First-principles data

* one Sn atom on free-standing monolayer GaS with one S vacancy in the upper face: HSE06+rVV10 on r²SCAN+rVV10 geometries (remark: the same calculation in r2SCAN+rVV10 missed its lab check) depth of the deepest binding site below the free-atom energy (positive if bound) 2.60 eV, ETS (through-sheet penetration, free atom = 0) 0.03 eV, lowest-energy-site energy with respect to an adatom on the pristine monolayer -1.81 eV, transition-state energy of through-layer migration, adatom on the pristine layer as reference 0.82 eV